With r²SCAN+rVV10, we obtain for the reaction P(SiH3)3(g) + Cl* → P(SiH3)2* + SiH3Cl(g) (exchange with a surface group; the two bonds swap partners) at a surface Si atom on chlorine-terminated Si(001)-2×1 surface (computational cell spanning 2.36 nm^2) (remark: not checked against measurements; includes a rearrangement after desorption) a desorption energy of the gaseous product of -0.29 eV.
With ωB97M-V//r²SCAN+rVV10, we obtain for the etch step (*O)SiF3 + Cl(g) → *O• + SiClF3(g) (Cl• breaking the last Si-O back bond, from the Si side; once the site has reacted with 1 HF) on amorphous SiO2 film surface carrying 4.1 fluorine atoms per nm² (Si site, starting bonds (Å): F 1.56, F 1.56, F 1.57, O 1.60, cell 1.45 nm²) (remark: not checked against measurements; one patch of a glass that a learned potential made; one site of one small amorphous model; the surface is metastable, as it has a lower form) a desorption energy of the gaseous product of 0.34 eV.
With rev-vdW-DF2//r²SCAN+rVV10, we obtain for the reaction O-H* + O-Y(MeCp)2* → (O)2Y(MeCp)* + MeCpH (later ligand exchange; following O-H* + Y(MeCp)3 → O-Y(MeCp)2* + MeCpH; the grafted Y is bonded to one O and one OH of the surface) on hydroxylated bixbyite Y2O3(111), with 3.1 bridging OH per nm² (1.94 nm² cell) (remark: not checked against measurements) a desorption energy of the gaseous product of -0.04 eV.
Calculations on the reaction N-H* + N-Si(NH2)3* → (N)2Si(NH2)2* + NH3 (condensation; following N-H* + SiCl4 → N-SiCl3* + HCl and then N-SiCl3* + NH3 → N-SiCl2(NH2)* + HCl and then N-SiCl2(NH2)* + NH3 → N-SiCl(NH2)2* + HCl and then N-SiCl(NH2)2* + NH3 → N-Si(NH2)3* + HCl; the grafted Si is bonded to one NH of the surface) on β-Si3N4(0001) terminated with 6.0 NH2 and 6.0 NH groups per nm² (computational cell spanning 1.50 nm^2) with HSE06-D3(BJ)//r²SCAN+rVV10 with a ωB97M-V cluster correction (remark: not checked against measurements; includes a rearrangement after desorption; the by-product is still bonded) yield a desorption energy of the gaseous product of -1.22 eV.